Calculated properties

| Crystal | Space group | System | Theory | Remark | Substitution energy E<sub>sub</sub> [eV] |
|---|---|---|---|---|---|
| Mg<sub>3</sub>Pd<sub>3</sub>In | R-3m, no. 166 | point defect Au<sub>Pd</sub>, 1 in 12 | PET-OMat-S (machine-learned potential) | - | 0.4 |
| two-layer pseudowollastonite (CaSiO3) | C2/c | V substituting for Si (site 1 of 2), 1 in 6 | HSE | - | 1.3 |
| Hf3Si | Pm-3n | Sc substituting for Hf, 1 in 24 | BEEF-vdW | doubtful: it includes the strain energy of another functional's geometry | -0.1 |
| Tl<sub>5</sub>F<sub>3</sub>Br<sub>2</sub> | C2/m, no. 12 | point defect Cl<sub>F</sub> (4-fold site), 1 in 9 | SevenNet-0 (machine-learned potential) | - | 1.4 |
| AlB2-type NbB2 | P6/mmm | Mg substituting for Nb, 1 in 8 | GGA-PBEsol | - | 1.3 |
| 4H-SnS<sub>2</sub> | - | point defect Te<sub>Sn</sub>, 1 in 18 | PET-OMat-S+D3(BJ) (machine-learned potential) | - | 1.6 |
| HfTaS2Se2 | #8 | point defect As_{Se} (next to 3 Ta), 1 in 12 | PET-OMAD-S (machine-learned potential) | doubtful: it includes the strain energy of another functional's geometry | 1.2 |
| K<sub>4</sub>Ru<sub>2</sub>OCl<sub>10</sub> | I4/mmm, no. 139 | point defect Te<sub>Cl</sub> (1-fold site), 1 in 20 | GGA-PBEsol | doubtful: it relaxed to a cell whose proportions differ from the given one's by over 8% | 2.6 |
| CaCu<sub>8</sub>Zn<sub>4</sub> | C2/m, no. 12 | point defect Hg<sub>Zn</sub>, 1 in 8 | LDA | doubtful: it includes the strain energy of another functional's geometry | 0.7 |
| chalcopyrite MgGeAs<sub>2</sub> | - | point defect Ta<sub>Ge</sub>, 1 in 8 | HSE | doubtful: it includes the strain energy of another functional's geometry | 0.8 |
| LaScP | I4/mmm, no. 139 | point defect Lu<sub>Sc</sub>, 1 in 10 | HSE | - | 0.3 |
| Zr3Zn4Se | I4/mcm | Mg substituting for Zn, 1 in 16 | r²SCAN | - | 0.8 |
| Cu<sub>2</sub>GeSe<sub>3</sub> | P31m, no. 157 | point defect Al<sub>Ge</sub>, 1 in 6 | PET-MAD-S 1.6 (machine-learned potential) | - | -2.2 |
| MgZr2Ir3 | P4/mmm | Ru substituting for Ir (next to 6 Ir, 4 Mg and 4 Zr), 1 in 12 | GGA-PBEsol | - | 0.4 |
| Hf<sub>2</sub>MnIr | Fm-3m, no. 225 | point defect Cu<sub>Ir</sub>, 1 in 8 | MACE-MPA-0 (machine-learned potential) | - | 2.1 |
| hcp Ru | P63/mmc | Ir substituting for Ru, 1 in 36 | HSE | - | -0.2 |